{"formula": "tetragonal Be3 Te4 Zn1", "sg": "I-42m, no. 121", "xc": "DD-RSH-CAM with spin-orbit coupling", "theoretical band gap [eV]": 2.6}
{"formula": "rhombohedral Al1 La1 O6 Sr1 Ti1", "sg": "R3, no. 146", "xc": "HSE", "theoretical band gap [eV]": 4.7}
{"formula": "tetragonal Hf1 Mo1 N1", "sg": "P4/nmm, no. 129", "xc": "r²SCAN", "theoretical band gap [eV]": 0.0}
{"formula": "Ac2Te3O12", "sg": "P21/c", "xc": "HSE", "theoretical band gap [eV]": 3.5}
{"formula": "oP10-chromium tetraboride", "xc": "r²SCAN", "theoretical band gap [eV]": 0.0}
{"formula": "cubic Bi1 K3 S3", "sg": "P2_13, no. 198", "xc": "r2SCAN+rVV10", "theoretical band gap [eV]": 2.9}
{"formula": "trigonal C1 Hf2 Sn2", "sg": "P-3m1, no. 164", "xc": "r²SCAN", "theoretical band gap [eV]": 0.0}
{"formula": "monoclinic Sn2 Te5", "sg": "C2/m, no. 12", "xc": "HSE", "theoretical band gap [eV]": 0.4}
{"formula": "monoclinic As1 Ir1 Se1", "sg": "P2_1, no. 4", "xc": "r2SCAN+rVV10", "theoretical band gap [eV]": 1.2}
{"formula": "tetragonal As2 Mg7 Te6 Zn2", "sg": "P-4m2, no. 115", "xc": "HSE", "theoretical band gap [eV]": 0.9}
{"formula": "orthorhombic Ag1 Ra6 S5", "sg": "Cmcm, no. 63", "xc": "r2SCAN+rVV10", "theoretical band gap [eV]": 0.0}
{"formula": "cubic ordered Ga0.875Al0.125Sb", "sg": "F-43m, no. 216", "xc": "HSE06 with spin-orbit coupling", "theoretical band gap [eV]": 0.7}
{"formula": "NaGa5S8", "sg": "Cmc21", "xc": "r2SCAN+rVV10", "theoretical band gap [eV]": 1.9}
{"formula": "Ca3Au4(BF4)2F24", "sg": "P3", "xc": "HSE", "theoretical band gap [eV]": 4.2}
{"formula": "tetragonal Al10 Ca2 Ga4 O32 Sr10 Te1", "sg": "I-4, no. 82", "xc": "HSE", "theoretical band gap [eV]": 2.3}
{"formula": "tetragonal Ba1 S4 W1", "sg": "I4_1/acd, no. 142", "xc": "HSE", "theoretical band gap [eV]": 2.8}
{"formula": "SrCuAs", "sg": "P63/mmc", "xc": "HSE", "theoretical band gap [eV]": 0.5}
{"formula": "orthorhombic ordered Ta0.75Nb0.25As", "sg": "Pmm2, no. 25", "xc": "r²SCAN", "theoretical band gap [eV]": 0.0}
{"formula": "cubic ordered In1.5Ga0.5O3", "sg": "Ia-3, no. 206", "xc": "HSE", "theoretical band gap [eV]": 2.8}
{"formula": "tetragonal Ag1 K1 Li1 S4 Sb1", "sg": "I-4, no. 82", "xc": "an optimally tuned hybrid with spin-orbit coupling", "theoretical band gap [eV]": 3.0}
{"formula": "cubic Mg4 Mn1 P6 Rh6", "sg": "Im-3m, no. 229", "xc": "r²SCAN", "theoretical band gap [eV]": 0.0}
{"formula": "tetragonal Cd1 Cu2 Ge3 S8", "sg": "P-4, no. 81", "xc": "HSE", "theoretical band gap [eV]": 2.3}
{"formula": "tetragonal Al1 In3 S8 Tl4", "sg": "P4/nbm, no. 125", "xc": "HSE", "theoretical band gap [eV]": 1.3}
{"formula": "monoclinic Al4 Cd5 S11", "sg": "C2, no. 5", "xc": "HSE", "theoretical band gap [eV]": 3.2}
{"formula": "triclinic B10 Cs1 F40 Li1 Mg4", "sg": "P-1, no. 2", "xc": "r²SCAN", "theoretical band gap [eV]": 9.2}
{"formula": "cubic Cl1 In2 Li1 S3", "sg": "P4_332, no. 212", "xc": "DD-r2SCANH with spin-orbit coupling", "theoretical band gap [eV]": 3.8}
{"formula": "orthorhombic BaPtO3 (barium platinate)", "sg": "Pnma, no. 62", "xc": "HSE", "theoretical band gap [eV]": 3.7}
{"formula": "monoclinic O6 P4 S1", "sg": "P2_1/c, no. 14", "xc": "r2SCAN+rVV10", "theoretical band gap [eV]": 3.7}
{"formula": "orthorhombic K2 O10 U1 W2", "sg": "Pnma, no. 62", "xc": "HSE", "theoretical band gap [eV]": 4.0}
{"formula": "trigonal Au1 B8 Bi1 Hf5", "sg": "P3m1, no. 156", "xc": "r²SCAN", "theoretical band gap [eV]": 0.0}
{"formula": "orthorhombic calcium hafnate", "sg": "Pnma, no. 62", "xc": "HSE", "theoretical band gap [eV]": 6.2}
{"formula": "triclinic Al1 Cu2 In1 S1 Se3", "sg": "P1, no. 1", "xc": "DD-RSH-CAM with spin-orbit coupling", "theoretical band gap [eV]": 2.1}